{"compound": "C2Cl4N3P", "space_group": "Cmcm", "system": "-2% uniaxial strain along [001]", "method": "DFT (LDA)", "remark": "doubtful", "orientationally averaged effective hole mass (harmonic average) [m_e]": 2.255}